{"formula": "FeI3", "sg": "Fd-3m", "xc": "r2SCAN+U+rVV10", "stabilization energy of the most stable spin configuration found, collinear or not, relative to the trial's own configuration [meV per magnetic atom]": 0.0, "energy gain of noncollinear order at fixed geometry [meV per magnetic atom]": 1.8, "noncollinear (NCL) energy gain ΔE vs. the lowest collinear (CL) state [meV per magnetic atom]": 0.0, "stabilisation energy of non-coplanar magnetic order with respect to the lowest-energy planar or collinear order [meV per magnetic atom]": 0.0, "ΔE = E(FM) − E(lowest order, noncollinear included) [meV per magnetic atom]": 110, "magnetization allowing for noncollinear spins [T]": 0.00}
{"formula": "W6Ge", "sg": "P4/mmm", "xc": "r2SCAN", "net magnetic moment μ [μB/atom]": 0.00}
{"formula": "Cs3Eu2F9", "sg": "P-3m1, #164", "xc": "the free ion's multiplets", "300 K effective moment of the f-block ion in the free-ion limit [μ_B]": 3.1}
{"formula": "Ga3P4", "sg": "Cm, #8", "xc": "r2SCAN+rVV10", "calculated lowest direct bandgap [eV]": 0.52}
{"formula": "MgHg7Te8", "sg": "F-43m, #216", "case": "start: HSE06", "xc": "G0W0@HSE06 with spin-orbit coupling", "classification margin from one-shot GW [eV]": 0.09, "signed inversion gap at the G0W0 level (negative when bands are inverted) [eV]": 0.09}
{"formula": "Ba2InTaO6", "sg": "Fm-3m", "xc": "G0W0 with the Bethe-Salpeter equation (from r2SCAN)", "calculated optical gap E_opt from G_0W_0 plus the Bethe-Salpeter equation [eV]": 5.35, "lowest direct exciton energy (G0W0+BSE) [eV]": 5.35, "calculated exciton binding energy included in the optical gap [eV]": 1.08}
{"formula": "Cd2BiBr", "sg": "I-42d, #122", "case": "without spin polarization", "xc": "r2SCAN+rVV10", "cell volume per atom [A^3/atom]": 35.6}
{"formula": "Ti2Mn2FeSn", "sg": "P-3m1, #164", "xc": "r2SCAN", "B_0 [GPa]": 94}